DFT results

EAM (force field) predicts that Ti2Mo5 (space group C2/m, monoclinic) has a shear modulus (Hill average) of 96.28 GPa, a Young's modulus (Hill average) of 249.0 GPa, a Poisson's ratio (Hill average) of 0.293, a longitudinal speed of sound in a polycrystal of 6.226 km/s, a transverse speed of sound in a polycrystal of 3.368 km/s and an elastic Debye temperature of 443.3 K. PBEsol gives GaAlNP (space group P3m1, trigonal) (remark: doubtful) a shear modulus (Hill average) of 54.53 GPa, a Young's modulus (Hill average) of 140.4 GPa, an elastic constant C11 of 170.6 GPa, an elastic constant C12 of 76.03 GPa, an elastic constant C13 of 61.10 GPa and an elastic constant C33 of 267.9 GPa. GFN1-xTB (tight binding) predicts that Co2NiRuSi8 (space group Pmm2, orthorhombic) has a shear modulus (Hill average) of 30.55 GPa, a Young's modulus (Hill average) of 85.43 GPa and a highest zone-centre vibration of the computed cell of 402.2 cm⁻¹. SevenNet-l3i5 (machine-learned potential) gives ordered Ga0.8Al0.2As0.4P0.4Sb0.2 (space group Cm, monoclinic) a shear modulus (Hill average) of 32.86 GPa, a Young's modulus (Hill average) of 84.08 GPa, a highest zone-centre vibration of the computed cell of 391.5 cm⁻¹, an energy of mixing from Ga4AlAs4Sb and Ga4AlP4Sb in the Cm structure of -4.352 meV/atom, a Poisson's ratio (Hill average) of 0.280 and a Vickers hardness (empirical estimate) of 4.961 GPa. PET-OMAD-S+D3(BJ) (machine-learned potential) predicts that ScGa2In3N6 (space group C2/m, monoclinic) has a shear modulus (Hill average) of 103.5 GPa, a Young's modulus (Hill average) of 266.3 GPa, a highest zone-centre vibration of the computed cell of 598.0 cm⁻¹, an energy of mixing from ScInN2 and GaInN2 in the R-3m structure of 13.79 meV/atom, a Poisson's ratio (Hill average) of 0.286 and a longitudinal speed of sound in a polycrystal of 6.717 km/s. PET-OMat-S (machine-learned potential) predicts that Sr4H4BrCl3 (space group I4mm) has a shear modulus (Hill average) of 22.16 GPa, a Young's modulus (Hill average) of 55.14 GPa, a highest zone-centre vibration of the computed cell of 946.3 cm⁻¹, an energy of mixing from SrHBr and SrHCl in the P4/nmm structure of 5.177 meV/atom, a Poisson's ratio (Hill average) of 0.244 and a longitudinal speed of sound in a polycrystal of 4.247 km/s. LDA gives Sc2YInO6 (space group R3, rhombohedral) a shear modulus (Hill average) of 73.91 GPa, a Young's modulus (Hill average) of 194.8 GPa, a highest zone-centre vibration of the computed cell of 649.7 cm⁻¹, an energy of mixing from ScInO3 and ScYO3 in the R3c structure of 11.81 meV/atom, a Poisson's ratio (Hill average) of 0.318 and a longitudinal speed of sound in a polycrystal of 7.203 km/s. MACE-MPA-0 (machine-learned potential) predicts that ordered Ga0.2Al0.8N (space group R3m, rhombohedral) has a shear modulus (Hill average) of 111.8 GPa, a Young's modulus (Hill average) of 281.0 GPa, an elastic constant C11 of 372.9 GPa, an elastic constant C12 of 117.1 GPa, an elastic constant C13 of 85.45 GPa and an elastic constant C33 of 411.5 GPa. PET-MAD-S 1.6 (machine-learned potential) predicts that MgCd2SeTe2 (space group P3m1, trigonal) has a shear modulus (Hill average) of 14.64 GPa, a Young's modulus (Hill average) of 39.18 GPa, an elastic constant C11 of 63.23 GPa, an elastic constant C12 of 30.20 GPa, an elastic constant C13 of 26.88 GPa and an elastic constant C33 of 69.98 GPa. PBEsol gives Cd4Hg2SeS5 (space group P3m1) a shear modulus (Hill average) of 16.64 GPa, a Young's modulus (Hill average) of 45.65 GPa, an elastic constant C11 of 87.62 GPa, an elastic constant C12 of 48.11 GPa, an elastic constant C13 of 42.41 GPa and an elastic constant C33 of 92.45 GPa. SevenNet-l3i5 (machine-learned potential) gives ordered Y2Hf0.5Zr1.5O7 (space group R-3m, rhombohedral) a shear modulus (Hill average) of 86.17 GPa, a Young's modulus (Hill average) of 220.3 GPa, a highest zone-centre vibration of the computed cell of 764.1 cm⁻¹, an energy of mixing from Y2Hf2O7 and Y2Zr2O7 in the Fd-3m structure of -0.112 meV/atom, a Poisson's ratio (Hill average) of 0.278 and a longitudinal speed of sound in a polycrystal of 6.968 km/s. PET-OMAD-S+D3(BJ) (machine-learned potential) gives Na4InVO6 (space group Cm, monoclinic) a shear modulus (Hill average) of 21.05 GPa, a Young's modulus (Hill average) of 55.36 GPa, a highest zone-centre vibration of the computed cell of 847.0 cm⁻¹, a Poisson's ratio (Hill average) of 0.315, a longitudinal speed of sound in a polycrystal of 4.770 km/s and a transverse speed of sound in a polycrystal of 2.479 km/s.